DFT results

[r2SCAN+rVV10] Na6CaBr8 (Fm-3m): Na-site V_zz = 0.025 ×10²¹ V/m², EFG asymmetry parameter η at the Na site = 0.26, magnitude of e²qQ/h at the Na site = 0.063 MHz, highest-frequency Na NQR line = 0.032 MHz, Ca-site V_zz = 0.00 ×10²¹ V/m²
[r2SCAN+U] TlMoF4 (C2/c, No. 15): electron effective mass m* along a direction tilted 5° from the reciprocal axis a* = 0.52 m₀, electron effective mass m_e* along the b direction = 0.63 m₀, electron mass 5° off the c-axis = 0.65 m₀
[r2SCAN] Sc2PdGe3 (Cm, No. 8): 400–700 nm absorption cross section per volume of a sphere in water in the small-particle limit = 13 μm²/μm³, 700–1350 nm absorption cross section per volume of a sphere in water in the small-particle limit = 4.9 μm²/μm³
[r2SCAN] Pd9Al2Bi (P4/mmm, No. 123): heat of formation = -0.49 eV per atom
[r2SCAN+rVV10] Y8Si3PTe3 (R-3m, No. 166): average QTAIM atomic volume of Y = 19.3 Å³, average QTAIM atomic volume of Si = 36.4 Å³, average QTAIM atomic volume of P = 32.4 Å³, average QTAIM atomic volume of Te = 41.4 Å³
[r2SCAN] Pd7InSe2 (I4/mmm, No. 139): volume = 16.9 Å³ per atom
[r2SCAN+U] Cu2Ti3Sb(PO4)6 (R3, No. 146): depth of the opposite-spin VBM below the overall VBM = 0.90 eV, spin splitting between the conduction band edges = 0.09 eV
[r2SCAN] CrRh4Pt4 (I4/mmm): net magnetization = 0.05 μB/atom
[r2SCAN] Ca2Zn3Ga4Al (P-4m2, No. 115): ρλ product along the least favorable axis = 31.9 ×10⁻¹⁶ Ω m²
[r2SCAN] LaMg3Ir (P21/m): ħω_p = 3.06 eV, r.m.s. Fermi speed = 4.14 ×10⁵ m/s, λ × ρ_0 = 23.4 ×10⁻¹⁶ Ω m², min. plasma freq. = 2.71 eV, Drude plasma energy (maximum over directions) = 3.60 eV, electrical resistivity times electron mean free path (ρ·λ) for transport along the best axis = 17.5 ×10⁻¹⁶ Ω m²
[r2SCAN] AuInGa (F-43m, No. 216): average QTAIM atomic volume of Au = 25.6 Å³, average QTAIM atomic volume of In = 20.5 Å³, average QTAIM atomic volume of Ga = 18.4 Å³
[HSE06] InGeO3 (C2/c, No. 15): computed smallest direct gap = 2.87 eV, computed band-gap energy (incl. SOC) = 2.87 eV